Calculated properties

The (010) surface of Ni3AgSn2Sb (Cm) (6.2 Å film) was studied in GAM, where its DOS near EF (about ±0.2 eV) equals 0.522 states/eV per atom.
A two-dimensional crystal of SiTe (R3̄m) (1 layer) was studied in HSE, where its DOS near EF (about ±0.2 eV) equals 0.080 states/eV per atom.
Within r2SCAN+D3(BJ), V substituting for Sn in SrSnS3 (R-3) (1 in 6) is found to have a net spin magnetic moment per cell of 1 μB and a largest single-site spin moment (m_max) of 1.046 μB.
A neutral Fe vacancy in intermetallic FeCoPt₂ (I4/mmm) (32-atom cell, from the pure elements) was studied in GGA-PBEsol, where its E_form equals 2.00 eV.
Within PBE0, substitutional Te on the Sb site in cesium tin antimonide (CsSnSb) (P6₃mc) (1 in 8) (remark: doubtful) is found to have a calculated energy gap between occupied and unoccupied states of 0.000 eV, a net spin magnetic moment per cell of 0.001 μB and a largest single-site spin moment (m_max) of 0.001 μB.
Within HSE, a (101̄0)-oriented film of intermetallic Ba₂LaAg₆ (about 7 Å thick ({11-20} on the underlying hexagonal axes), with Hg for the outermost Ag) (remark: doubtful) is found to have a DOS near EF (about ±0.2 eV) of 0.655 states/eV per atom.
Within r²SCAN, substitutional Tl on the In site in intermetallic Mg₄Ag₃In (P4/mmm) (1 in 4) is found to have a DOS near EF (about ±0.4 eV) of 0.256 states/eV per atom.
intermetallic MgAgZn₂ (100) (I4̄m2) (6.1 Å film) was studied in r²SCAN, where its calculated bandgap energy equals 0.00 eV.
Within SevenNet-0 (machine-learned potential), C substituting for N in FePdNi2N (P4/mmm) (1 in 6) is found to have a substitution energy E_sub of -0.16 eV.
tetragonal Ba₂YTaO₆ (100) (11.8 Å film) was studied in GGA-PBEsol, where its conduction band minimum below the vacuum level equals 2.26 eV.
Mg3BeC2 (Pn-3m) was studied in GGA-PBEsol, where its highest zone-center phonon frequency of the computed cell equals 578.0 cm-1.
β-Po (101̄0) (5.5 Å film) was studied in GGA-PBEsol, where its E_vac − EF equals 3.92 eV.
Substitutional Zn on the In site (site 4 of 4) in intermetallic In₄Au₃SnBi (P3m1) (1 in 16) was studied in r²SCAN, where its substitution energy E_sub equals 0.30 eV.
Within HSE, a (010) slab of nickel germanide (Ni₅Ge) (Cmmm) (15.5 Å film) (remark: doubtful: it includes the strain energy of another functional's geometry) is found to have a surface formation energy of 2.21 J/m2.
Within HSE, cotunnite-type MnF₂ (001) (Pnma) (13.7 Å film) (remark: not the ground state; doubtful: the cells may differ in a second way, such as a distortion that only some of them made, so their differences needn't come from the stated change) is found to have a calculated bandgap energy of 4.30 eV. In experiments on bulk MnF2 (rutile, P42/mnm), the band gap is 9.0 eV.
W₃Se₅S (Cm) was studied in GFN1-xTB (tight binding) (remark: doubtful: it relaxed to a cell whose proportions differ from the given one's by over 8%), where its calculated bandgap energy equals 1.33 eV.
Within r2SCAN+rVV10, intermetallic TaNbRu₄Co₂ (Pmm2) is found to have a DOS near EF (about ±0.4 eV) of 1.026 states/eV per atom.
Within rev-vdW-DF2, La₂Pd₄As₃Te (P4̄m2) is found to have a DOS near EF (about ±0.4 eV) of 0.455 states/eV per atom.
intermetallic Ti₂NbCu₁₂ (I4/m) was studied in PET-OMat-S (machine-learned potential), where its formation energy per atom equals 0.00 eV per atom.
A sheet of InGaSe2 (Pmm2) (2 layers) was studied in HSE06+D3, where its ionization potential (IP) equals 6.09 eV.
Within HSE, intermetallic Pd₄Au₅ (010) (Immm) (8.5 Å film) (remark: doubtful: it includes the strain energy of another functional's geometry) is found to have a surface formation energy of 1.42 J/m2.
A two-dimensional crystal of TlOCl (Pmmn) (1 layer) was studied in HSE06+D3, where its calculated bandgap energy equals 2.26 eV.
iron germanide (Fe₉Ge) (C2/m) was studied in MACE-MPA-0 (machine-learned potential), where its atomic volume equals 12.0 A^3/atom.
Within SOGGA11, B2 CoAl is found to have a DOS near EF (about ±0.4 eV) of 0.559 states/eV per atom.
Within GGA-PBEsol, a (111) film of Cs2MnBr6 (about 12 Å thick (on the ordered crystal's own axes)) is found to have an ionization potential (IP) of 5.91 eV.
Within r2SCAN+SOC, substitutional Au on the Cd site in silver cadmium indium selenide (AgCdInSe₃) (Cm) (1 in 6) (remark: doubtful: it includes the strain energy of another functional's geometry) is found to have a substitution energy E_sub of 1.96 eV.
iron titanium silicide (FeTi₂Si₂) (P4/mbm) was studied in HSE, where its calculated bandgap energy equals 0.00 eV.
Within GGA-PBEsol, a (010) slab of cadmium zinc sulfide (CdZnS₂) (Cm) (9.8 Å film) is found to have an ionization potential (IP) of 5.97 eV.
Within LDA+U, the (10-10) surface of KFeMo2O8 (P-3m1) (4.9 Å film) is found to have an E_vac − EF of 5.20 eV.
Within GGA-PBEsol, In₅NAs₃Sb (R3m) is found to have an atomic volume of 26.6 A^3/atom.
Within r²SCAN, zirconium nickel indium selenide (ZrNiInSe₃) (Cmcm) is found to have a lattice parameter along the a axis of 3.715 Å, a b of 14.40 Å and a cell length c of 10.00 Å.
Within TM, neutral Si on the Ge site (next to 4 Si) in GeSi₂ (P2₁/m) (48-atom cell) is found to have a calculated width of the largest electronic gap close to EF of 0.463 eV and a calculated energy gap between occupied and unoccupied states of 0.463 eV.